Computed values

At the r2SCAN+U shifted to the HSE06 gap level, Sr4MnTi3O12 in Im-3m shows an energy at which direct absorption first reaches 10 per micrometre of 3.92 eV, an α at 589 nm (direct transitions only) of 0.00 per μm and an ideal solar cell efficiency for a 0.5 μm thick absorber with direct absorption only of 1.1 %.
According to r2SCAN+U+rVV10 shifted to the HSE06 gap, Rb2MnGeCl6 in #225 has an energy at which direct absorption first reaches 10 per micrometre of 4.15 eV, an α at 589 nm (direct transitions only) of 0.00 per μm and an ideal solar cell efficiency for a 0.5 μm thick absorber with direct absorption only of 0.6 %.
At the r2SCAN shifted to the HSE06 gap level, elpasolite Cs2NaYF6 shows an energy at which direct absorption first reaches 10 per micrometre of 10.20 eV, an α at 589 nm (direct transitions only) of 0.00 per μm and an ideal solar cell efficiency for a 0.5 μm thick absorber with direct absorption only of 0.0 %.
At the r2SCAN+rVV10 shifted to the HSE06 gap level, Fr2NaAsBr6 in #225 shows an energy at which direct absorption first reaches 10 per micrometre of 3.55 eV, an α at 589 nm (direct transitions only) of 0.00 per μm and an ideal solar cell efficiency for a 0.5 μm thick absorber with direct absorption only of 1.4 %.